DFT results

formula	symmetry	system	theory	γ_surf [J m-2]
Ga8O5(BO4)(BO3)3	#8	(010) face	r²SCAN	1.3